First-principles data

Sr6SiGeO2 (Imm2) was studied in r²SCAN, where its mh* (harmonic average over directions) equals 0.134 mₑ, its ω_max(Γ) of the simulation cell equals 350.6 1/cm and its mixing energy relative to Sr3SiO and Sr3GeO in the Imma structure equals 0.026 meV/atom.

CuAgCoBr4 (I-4) was studied in PBEsol+U, where its mh* (harmonic average over directions) equals 0.971 mₑ and its largest on-site spin moment equals 2.579 Bohr magnetons.

Within MGGAC, AlAsPSc (P-4m2) is found to have a mh* (harmonic average over directions) of 1.021 mₑ.

Rh4Sb3AsSe4 (R3) was studied in PBEsol, where its mh* (harmonic average over directions) equals 0.329 mₑ, its arithmetic mean of the Voigt and Reuss shear moduli equals 75.90 GPa, its Young's modulus (Voigt–Reuss–Hill average) equals 191.9 GPa, its ω_max(Γ) of the simulation cell equals 257.8 1/cm, its mixing energy relative to RhSbSe and RhAsSe in the P213 structure equals 18.11 meV/atom and its isotropic Poisson ratio (VRH) equals 0.264.

Within WC, Al4As3P (I-42m) is found to have a mh* (harmonic average over directions) of 0.257 mₑ.

RbKMg2Sb2 (P4mm) was studied in PBEsol (remark: doubtful), where its mh* (harmonic average over directions) equals 0.494 mₑ.

Within LDA, S4Se2Sn3 (P3m1) is found to have a mh* (harmonic average over directions) of 0.575 mₑ.

BiS2Sc3Te4 (R3m) was studied in LDA, where its mh* (harmonic average over directions) equals 0.256 mₑ.

H2RbSi (C2) was studied in r²SCAN, where its mh* (harmonic average over directions) equals 2.245 mₑ.

rubidium silver bismuth chloride (Fm-3m) (in the unit cell of Cs2AgBiCl6) was studied in PBEsol, where its mh* (harmonic average over directions) equals 0.391 mₑ.

Within r²SCAN, Ba3CdO8Sn2 (Pm) is found to have a mh* (harmonic average over directions) of 2.264 mₑ, an ω_max(Γ) of the simulation cell of 589.9 1/cm and a mixing energy relative to Ba2SnO4 and Cd2SnO4 in the Pbam structure of 17.53 meV/atom.

ZnAlBTe4 (I-4) was studied in LDA (remark: doubtful), where its mh* (harmonic average over directions) equals 0.655 mₑ.

BrO4Sb3 (P4/mmm) was studied in r²SCAN, where its mh* (harmonic average over directions) equals 1.299 mₑ and its median photon energy hν for optical transitions equals 5.685 eV.

Within LDA, gallium orthoniobate (Pnc2) (remark: doubtful) is found to have a mh* (harmonic average over directions) of 2.148 mₑ.

MgS2Te2Zn3 (Amm2) was studied in PBEsol, where its mh* (harmonic average over directions) equals 0.315 mₑ, its arithmetic mean of the Voigt and Reuss shear moduli equals 23.01 GPa, its Young's modulus (Voigt–Reuss–Hill average) equals 60.61 GPa, its isotropic Poisson ratio (VRH) equals 0.317 and its polycrystalline longitudinal sound velocity equals 4.314 km/s.

Within vdW-DF3-opt1, ClF3Pt2Se2 (P1) (remark: doubtful) is found to have a mh* (harmonic average over directions) of 1.951 mₑ.

CaCd2Cs2Te4 (C2/m) was studied in PBEsol, where its mh* (harmonic average over directions) equals 0.468 mₑ, its arithmetic mean of the Voigt and Reuss shear moduli equals 12.26 GPa, its Young's modulus (Voigt–Reuss–Hill average) equals 30.65 GPa, its isotropic Poisson ratio (VRH) equals 0.250 and its polycrystalline longitudinal sound velocity equals 2.652 km/s.

Within vdW-DF-cx, caesium nitrate (R32) is found to have a mh* (harmonic average over directions) of 3.810 mₑ.

Within PBEsol, Al4AsPSb2 (Amm2) is found to have a mh* (harmonic average over directions) of 0.213 mₑ, an arithmetic mean of the Voigt and Reuss shear moduli of 34.57 GPa, a Young's modulus (Voigt–Reuss–Hill average) of 87.96 GPa, an ω_max(Γ) of the simulation cell of 373.3 1/cm, an isotropic Poisson ratio (VRH) of 0.272 and an empirically estimated Vickers hardness of 5.219 GPa.

Within HSE06, Ge4S2SeTe (R3m) (remark: doubtful: the gap is so narrow that the bands may be inverted) is found to have a mh* (harmonic average over directions) of 0.032 mₑ.

Within optB88-vdW, AgLaTe2 (R-3m) is found to have a mh* (harmonic average over directions) of 0.539 mₑ, an arithmetic mean of the Voigt and Reuss shear moduli of 13.42 GPa, a Young's modulus (Voigt–Reuss–Hill average) of 36.95 GPa, a C11 of 76.47 GPa and a C12 of 40.81 GPa.

Al5In2Sb7 (R3m) was studied in optB88-vdW, where its mh* (harmonic average over directions) equals 0.156 mₑ.

MgCdSi2P4 (I-4) was studied in GLLB-SC, where its mh* (harmonic average over directions) equals 0.416 mₑ.

Within PBEsol, AlGaLi2Se4 (I-42m) (remark: doubtful) is found to have a mh* (harmonic average over directions) of 1.044 mₑ.